r2SCAN+rVV10 run on a parallel bilayer of CdBr2 in AbC AbC stacking, sites lettered from the bottom, anions in capitals (remark: not checked against measurements) finished: VB edge position at Γ relative to E_vac on the upper side = -7.543 eV, wavefunction weight on layer 1 from the bottom at the valence band edge Ev = 50 %, wavefunction weight on layer 2 from the bottom at the valence band edge Ev = 50 %, CBM energy at the Γ point referenced to the top-surface vacuum level = -3.843 eV, fraction of the CBM probability density in layer 1 from the bottom = 50 %, fraction of the CBM probability density in layer 2 from the bottom = 50 %
LDA run on a 6-layer stack of WS2 in AbA BcB CaC AbA CaC BcB stacking, sites lettered from the bottom, anions in capitals (remark: not checked against measurements) finished: energy of the valence band top measured from the vacuum level above = -5.161 eV, EC − E_vac,top = -4.271 eV
r2SCAN+rVV10 run on a parallel bilayer of GaSe in AbbA BccB stacking, under a vertical pressure of 2 GPa, sites lettered from the bottom, anions in capitals (remark: not checked against measurements) finished: valence band maximum with respect to the top-side vacuum level, at 0.14 of the Γ→K distance = -5.592 eV, wavefunction weight on layer 1 from the bottom at the valence band edge Ev = 49 %, wavefunction weight on layer 2 from the bottom at the valence band edge Ev = 51 %, CBM energy at the Γ point referenced to the top-surface vacuum level = -3.696 eV, fraction of the CBM probability density in layer 1 from the bottom = 50 %, fraction of the CBM probability density in layer 2 from the bottom = 50 %
PBEsol with spin-orbit coupling run on NbOI₂-type phase of monolayer NbOI₂, biaxial strain: +1%, starting geometry for relaxation: polar (remark: not checked against measurements) finished: VB edge position at Γ relative to E_vac on the upper side = -5.187 eV, CBM energy at the Γ point referenced to the top-surface vacuum level = -4.459 eV